According to DFT-r2SCAN, Al5Ir2Y [Immm, #71] has a DOS at the Fermi level of 0.43 per eV per atom. At the r2SCAN+rVV10 level, UCe2Sr3As6 [C2/m, #12] shows a DOS at the Fermi level of 0.90 per eV per atom. At the DFT-r2SCAN level, Sc4In3Al [P4/mmm] shows a DOS at the Fermi level of 0.54 per eV per atom. According to DFT-r2SCAN, PtRhNi [Cmcm, #63] has a DOS at the Fermi level of 1.06 per eV per atom.